Simulation summary

Task: estimate the WC result for tetragonal Ag1 Sc4 Zn1 (#123) (remark: doubtful: it includes the strain energy of another functional's geometry).
Answer: ΔHf -0.17 eV/atom

Task: estimate the DFT (r2SCAN) result for an iridium-on-indium substitution in orthorhombic indium(II) sulfide (#58) (substituted fraction x = 1/16) (remark: doubtful: it includes the strain energy of another functional's geometry).
Answer: ΔE_sub 1.70 eV

Q: What does HISS give for the (010) facet of monoclinic Hg1 K2 Te2 (#12) (film thickness 10.6 Å)?
A: The EA is 2.60 eV.

Task: estimate the OFR2 result for tetragonal Mg1 Zn2 Zr1 (#123) (remark: doubtful: it includes the strain energy of another functional's geometry).
Answer: ΔHf -0.20 eV/atom

Task: estimate the r2SCAN+rVV10 result for the (001) facet of tetragonal Co1 Rh4 V4 (#139) (film thickness 3.6 Å).
Answer: DOS within ~0.2 eV of EF 1.442 states/eV per atom

Task: estimate the DFT (r2SCAN) result for the (100) facet of orthorhombic ordered Sn0.5Ge0.5O2 (#47) (film thickness 7.6 Å).
Answer: calculated electronic band gap 0.95 eV

Task: estimate the r2SCAN+D4 result for orthorhombic ordered Cd0.5Hg0.5As2 (#22) (remark: doubtful: it includes the strain energy of another functional's geometry).
Answer: E_mix (ref. CdAs2 and HgAs2, both I4122) 6.196 meV/atom

Task: estimate the hybrid DFT (HSE06) result for a bismuth-on-tin substitution (site 1 of 2) in monoclinic ordered Sr0.5Ca0.5SnTe2 (#10) (substituted fraction x = 1/8) (remark: doubtful: the k-mesh, or the interpolation on it, may be too coarse).
Answer: calculated largest spacing between adjacent energy levels near the Fermi level 1.214 eV

Task: estimate the DFT (r2SCAN) result for tetragonal ordered Ba0.5Sr0.25Ca0.25O (#123).
Answer: conduction-band effective mass 0.53 m_0

Task: estimate the DFT (r2SCAN) result for a hafnium-on-tantalum substitution in CrB-type tantalum monoboride (substituted fraction x = 1/14).
Answer: lattice constant a 3.285 Å, lattice parameter b 8.721 Å, unit cell dimension c 3.160 Å, ⟨d⟩ from the doped site to its 7 NNs 2.453 Å and relative variation of the volume per atom 0.809 %

Q: What does hybrid DFT (HSE06) give for the (110) facet of cubic Fe1 Ga1 Rh1 Ru1 (#216) (film thickness 6.3 Å) (remark: doubtful)?
A: The vacuum work function is 4.61 eV.

Task: estimate the SG4 result for the (11-20) facet of trigonal Cu4 Ga1 Pt1 (#164) (film thickness 4.1 Å) (remark: doubtful: it includes the strain energy of another functional's geometry).
Answer: surface energy per unit area 1.51 J/m²

Q: What does DFT (LDA) give for a bismuth-on-tellurium substitution (site 2 of 3) in trigonal Cd5 Se3 Te3 Zn1 (#156) (substituted fraction x = 1/9) (remark: doubtful)?
A: The total magnetic moment per cell is 0.411 μ_B and the max. atomic spin moment ms is 0.133 μ_B.

Task: estimate the hybrid DFT (HSE06) result for Ti2TaAl9 (Fmmm).
Answer: DOS within ~0.4 eV of EF 0.258 states/eV per atom

Q: What does vdW-DF3-opt1 give for an antimony-on-iridium substitution in pyrochlore yttrium iridate (substituted fraction x = 1/8)?
A: The DOS within ~0.4 eV of EF is 0.374 states/eV per atom.

Q: What does r2SCAN+SOC give for triclinic F1 Mo3 N17 Sc15 (#1)?
A: The DOS within ~0.4 eV of EF is 0.324 states/eV per atom.